Simulation summary

## Sn2FeNbO6 (P4/mmm, #123)
DFT-PBE results
remark: doubtful
enthalpy of formation: -1.8 eV/atom

## K3MnCo2F9 (P63/mmc, #194)
PBE+U results
enthalpy of formation: -2.8 eV/atom